Simulation summary

ωB97M-V//ωB97X-D3(BJ) gives gaseous SbMe(NEt2) (name: (diethylamido)(methyl)antimony) (remark: not checked against measurements) an IE_ad of 6.28 eV.
ωB97M-V/SMD//B3LYP-D4 predicts that the aqueous cleavage of the Si-O bond of Si(CH3)(OH)2-OH (a cluster model of a low-k organosilicate) by OH⁻ (3 further explicit waters, etchant at 1 mol/L, associative path) (remark: this method missed its lab check) has a Δ‡G at 25 °C (greatest increase from the reactants or any preceding local minimum) of 48.5 kJ mol⁻¹, a common logarithm of the transition-state theory (TST) rate per bond per second in 1 molar etchant at 25 °C of 4.3 and a log_10 of the per-bond second-order Eyring rate constant (M⁻¹ s⁻¹) at 25 °C in the dilute limit of 4.3.
B3LYP-D4/C-PCM predicts that TS-2 of aqueous H₂O₂ attack, O–O bond preserved, cleaving the Ga–O bond in GaCl₂(H₂O)-OGa(OH)₂(H₂O), a Ga₂O₃ cluster model (3 further explicit waters, etchant at 1 mol/L, a path on which the metal first binds the new group; at this point: Ga-O breaks) has a Ga-O bond distance (bond to the leaving group) of 2.562 Å and an unsigned wavenumber of the imaginary mode of 68 cm-1.
PW6B95-D3(BJ)//ωB97X-D3(BJ) predicts that the reactant complex of the gas-phase abstraction Al(CH3CH(CH3)O)(CH3)2 + O → Al(CH3CH(CH3)O)(CH2)(CH3) + OH (S = 1) (remark: not checked against measurements) has an enthalpy relative to the separated reactants at 298 K of -154.9 kJ mol⁻¹.
rev-vdW-DF2 gives the reaction SiH3CH3* → CH3* + SiH3* on Si-terminated PtSi(011) (axes b < a < c) precovered with 15.8 Si per nm² (1.58 nm² surface supercell) (remark: this method missed its lab check on clean surfaces' barriers; the search may have missed a lower arrangement of the layer) a forward activation barrier from the adsorbed reactant of 1.80 eV and an ETS − E(gas-phase reactant) of 1.46 eV.
r²SCAN+rVV10 predicts that the band of the C-H stretch of CH3 bonded to Ru and Si (the lower in wavenumber of 2 such; 2 modes per cell) at the reacting site before the step SiMe3* → SiMe2* + Me* (earlier: SiMe3(NMe2) dissociates at its bond to NMe2) on bare Ru(0001) (1.0 nm² cell) (remark: such values missed their lab check in r2SCAN+rVV10) has an ω_harm (intensity-weighted mean) of 2607 cm-1, an anharmonic wavenumber estimated from a Morse potential of 2453 cm-1 and a harmonic frequency of the deuterated isotopologue (D replacing H) of 1905 cm-1.
rev-vdW-DF2 gives the reaction AlHI* → AlI* + H* on Al-terminated D023-ZrAl3(110) (remark: this method missed its lab check) a forward activation barrier from the adsorbed reactant of 0.28 eV.
DFT-r2SCAN predicts that a Ga atom (bonded to 4 O; 3.42 Å from the defect) at an O vacancy holding one H (charge +1; as H on metal; the missing O was bonded to 3 In and 1 Zn; nearest metals In at 1.8 Å, Zn at 2.0 Å, In at 2.2 Å, Ga at 3.5 Å and Zn at 3.7 Å) in amorphous oxide with a metal composition of In:Ga:Zn = 2:1:2 (remark: such values missed their lab check; a learned potential made the glass; includes a lasting rearrangement of the glass) has a ⁷¹Ga NMR quadrupolar coupling parameter C_Q of -8.9 MHz and a quadrupolar asymmetry of 0.75.
TASK gives O interstitial near SiO₂ on polar-face 4H-SiC (0.4 Å into the amorphous SiO2 from interface 2, the C face, (000-1), of 4H-SiC against SiO2, bonded to 1 C + 1 Si at charge +1, bonded to 3 Si at charge -2) (remark: one site in one model; a metastable level in HSE06; the same calculation in HSE06 missed its lab check) a trap energy ET − EV for the -1/-2 transition, with EV of 4H-SiC of 2.71 eV.
PBEsol on r²SCAN+rVV10 geometries predicts that a free-standing (101) film of 6 cation layers cut from tetragonal (P42/nmc) HfO2 (indexed on a 3.6 × 3.6 × 5.2 Å cell, with 2 H2O taken up on each face, doped with 2 La for Hf and 1 O vacancy per 45 Å² cell, dopants in the outermost cation layer at the face with the lower vacuum level before doping) (remark: not checked against measurements; includes the doped film's leaving its phase; includes a lasting rearrangement of the host) has an energy of solution of lanthanum from hexagonal La₂O₃, forming monoclinic HfO₂ of -0.640 eV per La.
HISS gives a vanadium atom occupying an Al lattice site in w-aluminum nitride (net spin moment: 2 μB for charge 0, 3 μB for charge -1) (remark: from an extrapolated curve; such barriers missed their lab check, and real ones can be far lower) a classical thermal barrier for electron capture from the 1D configuration-coordinate model, starting charge state 0 of 0.16 eV.
RPBE//r²SCAN+rVV10 gives the reaction 1/2 F2(g) → F(surface) on initially bare Au(111), after adsorbing 13.7 F per nm² (0.87 nm² cell) (remark: r2SCAN+rVV10 missed its lab check; a rebuilt layer, which a real surface needn't reach) an average reaction energy from zero to this coverage of -1.30 eV and a mean reaction energy between 10.3 nm⁻² and this coverage of -1.24 eV.